Computed values

alpha-Ga₂O₃, Al interstitial, charge +3 by r2SCAN meta-GGA → on-site force constant of Al (softest direction) 19.5 eV/Å², on-site force constant of Al (intermediate direction) 19.5 eV/Å², on-site force constant of Al (stiffest direction) 33.2 eV/Å²